Ni₂AsO₆ [P312]
functional: r2SCAN meta-GGA
magnetic moment per atom: 0.33 μB per atom

KCaMnO₄ [Cmcm]
functional: r2SCAN+U
D_calc: 3.17 g/cm3
decomposition energy ΔEd (compound minus competing phases): 43 meV per atom

Rb₂Pb₂O₃ [R3̄m]
functional: r2SCAN+rVV10
magnetic moment per atom: 0.00 μB per atom

VO [Cmcm], transition: Néel
functional: r2SCAN+U fit to orders
Curie–Weiss temperature ΘCW from exchange parameters fitted to magnetic orderings: -2727 K